Computed values

| Formula | Symmetry | System | Method | Remark | Result |
|---|---|---|---|---|---|
| CuZnS2O8 | C2/m | +2.25% biaxial strain in the (001) plane | HSE06 | - | net magnetic moment 0.08 μB/atom |
| Bi2Ta2O7 | Fd-3m | - | r2SCAN | - | density 9.680 g/cm³; mean distance to the nearest neighbour 2.096 Å; lattice constant a 10.70 Å; mean distance from the Ta site to its 6 nearest neighbours 2.014 Å |
| La2 Mg1 | I4/mmm | at p = 4.5 GPa | HSE06 | - | density of states within about 0.2 eV of the Fermi level 0.758 states/eV per atom; mean Fermi velocity 5.586 10⁵ m/s |
| Hf2 Ru1 V1 | P4/mmm | - | r2SCAN | not the ground state | volume 17.6 Å³/atom |
| CsCdCO₃H | P6̄m2 | - | PBEsol | - | theoretical smallest direct gap 0.586 eV |
| PrAuAl3 | I4mm | - | LDA+U | - | density of states within about 0.2 eV of the Fermi level 1.257 states/eV per atom; spin polarisation near the Fermi level 72.64 %; largest spin moment on one atom 2.193 μB |
| S4 Se1 Sn4 Te3 | P3m1 | - | r2SCAN+D3(BJ) | - | formation energy -0.32 eV/atom |
| Cu1 In3 | P6₃/mmc | - | PBEsol | - | volume 21.9 Å³/atom |